TaCrN(101̄0) in P31m, 17.5 Å thick layer
functional: HSE
remark: doubtful: a missing or small moment may come from starting with too little spin, or none
electron work function: 4.1 eV

Sc2PdCu2 in I4/mmm
functional: HSE
remark: doubtful: it includes the strain energy of another functional's geometry
formation energy per atom: -0.6 eV atom⁻¹

Ni₇Sn in Fm3̄m, neutral Ni_Sn center, supercell size: 32 atoms, chemical potential limit: Sn-rich
functional: SevenNet-0 (machine-learned potential)
energy of formation: 0.5 eV

Sr₂Mg₄Sn₃Bi in P4̄m2, neutral Mg_Sn center (5-fold site), 30 atoms per supercell, pure elements as reference
functional: r2SCAN+SOC
remark: doubtful: it includes the strain energy of another functional's geometry
energy of formation: 2.4 eV

Ti₄PdAu in P4/mmm
functional: HISS
calculated band gap: 0.0 eV

Mg4La2IrCu in Amm2
functional: GGA-PBEsol
mean density of states in a window of roughly ±0.4 eV centred on E_F: 0.597 states/eV per atom

TiRu₅Si₄(101) in P4/mmm, 11.5 Å thick layer
functional: GGA-PBEsol
electron work function: 4.4 eV

BaMnP2Se8 in P-3
functional: SevenNet-l3i5 (machine-learned potential)
remark: without LO-TO splitting
highest-frequency Γ mode without LO–TO splitting: 401 cm-1